First-principles data

Q: What does HSE06 give for interstitial magnesium (Mg_i) diffusion in monoclinic zirconia (path: the lowest for long-range travel, charge +2) (remark: a rival form or path lies close; not checked against measurements)?
A: The migration volume (positive if pressure raises the barrier) is 7.2 Å3, the strain derivative of the migration barrier for biaxial strain in the (001) plane (tensile positive) is -75 meV/% and the dE_m/dε (uniaxial stress ∥ [100], tensile ε > 0) is -33 meV/%.

Task: estimate the RPBE result for vacancy-assisted diffusion of substitutional silicon on tantalum sites in bcc tantalum (path: the lowest for long-range travel) (remark: a rival form or path lies close; the same calculation in PBEsol missed its lab check).
Answer: migration volume (positive if pressure raises the barrier) 0.7 Å3, lowest slope of migration energy vs. tensile biaxial strain in the (110) plane among hop orientations -48 meV/%, maximum ∂E_m/∂ε_biax over orientations, (110) plane, tensile strain positive 39 meV/%, (∂E_m/∂ε)_min over orientations, uniaxial stress along [100], tension positive -7 meV/% and maximum strain derivative of the migration barrier over orientations, uniaxial stress along [100] (tensile strain positive) 8 meV/%